Task: estimate the PET-OMat-S (machine-learned potential) result for hexagonal magnesium monosulfide (MgS) in No. 186 (+1% biaxial strain in the (0001) plane).
Answer: energy relative to the unstrained structure 1.391 meV/atom and average in-plane normal stress (+ tensile, − compressive) 0.953 GPa

Q: What does MACE-MPA-0 (machine-learned potential) give for orthorhombic Ti2Mo2CN3 in No. 44 (+6.75% shear strain between [001] and [100])?
A: The energy relative to the unstrained structure is 19.66 meV/atom and the τ_shear is 9.426 GPa.

Q: What does rigid-ion Morse (force field) give for orthorhombic GeSiO4 in No. 65 (+1.6% uniaxial strain along [100], other dimensions held)?
A: The energy relative to the unstrained structure is 3.115 meV/atom and the stress along the uniaxial loading direction (positive for tension) is 6.836 GPa.

Task: estimate the LDA result for a sheet of BiSbSe3 (-1.2% biaxial strain in its plane).
Answer: energy relative to the unstrained structure 2.556 meV/atom and mean in-plane 2D stress (positive = tensile) -1.207 N/m

Task: estimate the PET-OMat-S (machine-learned potential) result for ZrTi9Ge6 in Amm2 (+1.6% biaxial strain in the (010) plane).
Answer: energy relative to the unstrained structure 5.616 meV/atom and average in-plane normal stress (+ tensile, − compressive) 3.291 GPa

Q: What does PBE give for trigonal TaSi5C6 in No. 156 (+3% biaxial strain in the (0001) plane) (remark: doubtful)?
A: The energy relative to the unstrained structure is 29.19 meV/atom.

Q: What does SevenNet-0 (machine-learned potential) give for Ni6BSi2 in P-62m (+0.5% biaxial strain in the (0001) plane)?
A: The energy relative to the unstrained structure is 0.193 meV/atom and the average in-plane normal stress (+ tensile, − compressive) is 0.605 GPa.

Task: estimate the PBEsol result for rhombohedral Sc3GaO6 in No. 146 (+1.5% biaxial strain in the (11-20) plane).
Answer: energy relative to the unstrained structure 4.023 meV/atom and average in-plane normal stress (+ tensile, − compressive) 4.051 GPa